Ti3NiSi4 [Pm] by GGA-PBEsol -> lattice parameter a 4.939 Å, unit-cell parameter b 3.870 Å, lattice parameter c 5.906 Å
CoPdNi [P3m1] by GGA-PBEsol -> lattice parameter a 2.592 Å, lattice parameter c 6.198 Å, ρ 10.31 g cm⁻³, average nearest-neighbor distance 2.471 Å, shortest nearest-neighbor distance 2.410 Å